{"compound": "Y4Au4Si3Ge", "space_group": "Cm, monoclinic", "method": "DFT (PBEsol)", "bulk modulus [GPa]": 102}
{"compound": "RuPtNi2Al4", "space_group": "P4mm", "method": "SevenNet-l3i5 (machine-learned potential)", "bulk modulus [GPa]": 173}
{"compound": "ordered K0.75Na0.25H", "space_group": "Pm-3m, cubic", "method": "DFT (LDA)", "bulk modulus [GPa]": 19}
{"compound": "Mg2InN", "space_group": "P6_3/mmc, hexagonal", "method": "DFT (PBEsol)", "bulk modulus [GPa]": 64}
{"compound": "InGaAl4P6", "space_group": "P1, triclinic", "method": "DFT (r2SCAN)", "bulk modulus [GPa]": 86}
{"compound": "SrCa2Zn2", "space_group": "Cmmm, orthorhombic", "method": "DFT (PBEsol)", "bulk modulus [GPa]": 26}
{"compound": "Li2MnBr2Cl2", "space_group": "Pmm2", "method": "MACE-MPA-0 (machine-learned potential)", "bulk modulus [GPa]": 21}
{"compound": "Pb7S6Te", "space_group": "R-3m, rhombohedral", "method": "DFT (PBEsol)", "bulk modulus [GPa]": 57}
{"compound": "SrLa3Zn2", "space_group": "P4/mmm, tetragonal", "method": "DFT (PBEsol)", "bulk modulus [GPa]": 32}
{"compound": "Fe2CoNiGe8", "space_group": "Immm", "method": "PET-OMat-S (machine-learned potential)", "bulk modulus [GPa]": 106}
{"compound": "Sr2Si2S3O3", "space_group": "Fmmm", "method": "SevenNet-l3i5 (machine-learned potential)", "bulk modulus [GPa]": 93}
{"compound": "CoRu3Cu3", "space_group": "Imm2, orthorhombic", "method": "PET-OMat-S (machine-learned potential)", "bulk modulus [GPa]": 187}
{"compound": "Ca2CdBi2", "space_group": "Cmc2_1, orthorhombic", "method": "MACE-MPA-0 (machine-learned potential)", "bulk modulus [GPa]": 34}
{"compound": "TiPtCu2", "space_group": "P2_1/m, monoclinic", "method": "EAM (force field)", "bulk modulus [GPa]": 139}
{"compound": "Co2CrS4", "space_group": "P-42m, tetragonal", "method": "rVV10", "bulk modulus [GPa]": 37}
{"compound": "CuSnSb2", "space_group": "I-42d", "method": "DFT (PBEsol)", "bulk modulus [GPa]": 55}